Q: What does EAM (force field) give for cubic PtFeNi6 (Fm-3m) (biaxially strained by +1.5% in the (001) plane, cell otherwise fixed)?
A: The energy relative to the unstrained cell is 6.138 meV/atom and the mean in-plane stress, positive in tension is 5.685 GPa.

Q: What does HSE06@PBE give for monoclinic NaTlSb2Se4 (C2/m) (remark: doubtful)?
A: The calculated smallest direct gap is 0.974 eV.

Task: estimate the DFT (PBE) result for tetragonal Sr2TiNbO6 (P4/mmm) (biaxially strained by -3% in the (001) plane, cell otherwise fixed).
Answer: density of states within about 0.2 eV of the Fermi level 0.185 states/eV per atom, energy relative to the unstrained cell 34.83 meV/atom and mean in-plane stress, positive in tension -15.27 GPa

Task: estimate the DFT (PBEsol) result for trigonal MoSi4C5 (P3m1) (uniaxial strain ∥ [11-20]: +2.4%).
Answer: lattice constant a 3.097 Å, lattice constant c 13.05 Å, density 4.051 g/cm³, mean distance to the nearest neighbour 1.902 Å, shortest distance from C to its first shell of neighbours 1.887 Å and longest distance from C to its first shell of neighbours 2.088 Å